Calculated properties

With DFT-HSE06, we obtain for Si on Hf's site next to Zr on Hf's site in monoclinic HfO2 in P21/c (charge +1, spin 1/2, about C1 symmetry, nucleus: Si with 5 O at 1.70 to 1.89 Å, part of the defect, 2.76 Å from the atom with the most spin) (remark: the isotropic part lacks core polarization) an isotropic ²⁹Si hyperfine parameter A_iso of 16.1 MHz and a ²⁹Si anisotropic hyperfine parameter b (with A∥ = a + 2b) of -0.50 MHz.
Calculations on Sc on Si's site in 3C-SiC in F-43m (3C polytype, charge 0, spin 1/2, about C3v symmetry, nucleus: Si with 4 C at 1.84 to 1.90 Å, 3.86 Å from the atom with the most spin, mean of 6 alike) with DFT-HSE06 (remark: the isotropic part lacks core polarization) yield an isotropic ²⁹Si hyperfine parameter A_iso of 0.92 MHz and a ²⁹Si anisotropic hyperfine parameter b (with A∥ = a + 2b) of -0.23 MHz.
With PBEsol on HSE06 geometries, we obtain for Ge on Si's site next to S on Si's site in diamond cubic Si in Fd-3m (charge +1, spin 1/2, about C3v symmetry, nucleus: Si with 4 Si at 2.35 to 2.36 Å, 3.87 Å from the atom with the most spin, mean of 6 alike) (remark: the isotropic part lacks core polarization) an isotropic ²⁹Si hyperfine parameter A_iso of -4.43 MHz and a ²⁹Si anisotropic hyperfine parameter b (with A∥ = a + 2b) of -0.51 MHz.
Calculations on an Al–Al defect pair (Al_Si–Al_Si) in beta-silicon nitride (charge -1, spin 1/2, about Cs symmetry, nucleus: Si with 4 N at 1.74 Å, 3.33 Å from the atom with the most spin, mean of 2 alike) with DFT-HSE06 (remark: the isotropic part lacks core polarization) yield an isotropic ²⁹Si hyperfine parameter A_iso of 3.06 MHz and a ²⁹Si anisotropic hyperfine parameter b (with A∥ = a + 2b) of -0.56 MHz.
Calculations on a Si–Ti defect pair (Si_Hf–Ti_Hf) in zircon-type hafnium orthosilicate (charge -1, spin 1/2, about Cs symmetry, nucleus: Si with 4 O at 1.63 to 1.65 Å, 3.12 Å from the atom with the most spin) with PBEsol on HSE06 geometries (remark: the isotropic part lacks core polarization) yield an isotropic ²⁹Si hyperfine parameter A_iso of -6.17 MHz and a ²⁹Si anisotropic hyperfine parameter b (with A∥ = a + 2b) of -0.64 MHz.
With PBEsol on HSE06 geometries, we obtain for a Ga–Ga defect pair (Ga_Si–Ga_Si) in zinc-blende SiGe (an ordered alloy, charge -1, spin 1/2, about C2v symmetry, nucleus: Si with 4 Ge at 2.40 Å, 9.92 Å from the atom with the most spin, mean of 2 alike) (remark: the cell is far too small for this state; the isotropic part lacks core polarization) an isotropic ²⁹Si hyperfine parameter A_iso of -1.18 MHz and a ²⁹Si anisotropic hyperfine parameter b (with A∥ = a + 2b) of -1.63 MHz.
With DD-PBE0 on HSE06 geometries, we obtain for an Y atom occupying a Zr lattice site (Y_Zr) in zirconium orthosilicate in I4_1/amd, tetragonal (charge 0, spin 1/2, about C1 symmetry, nucleus: Si with 4 O at 1.61 to 1.66 Å, 2.93 Å from the atom with the most spin) (remark: the defect's images may have set the spin's place; the isotropic part lacks core polarization) an isotropic ²⁹Si hyperfine parameter A_iso of 12.8 MHz and a ²⁹Si anisotropic hyperfine parameter b (with A∥ = a + 2b) of -0.55 MHz.
Calculations on F on O's site next to Si on Hf's site in HfZrO4 in Pc (polar orthorhombic phase, Hf and Zr in alternate (001) planes, charge 0, spin 1/2, on the O site with 2 Hf and 1 Zr at a mean 2.11 Å, about C1 symmetry, nucleus: Si with 3 O at 1.68 to 1.72 Å, part of the defect and with the most spin) with r2SCAN on HSE06 geometries (remark: this charge is never the stable one; the isotropic part lacks core polarization) yield an isotropic ²⁹Si hyperfine parameter A_iso of -1633 MHz and a ²⁹Si anisotropic hyperfine parameter b (with A∥ = a + 2b) of -57.4 MHz.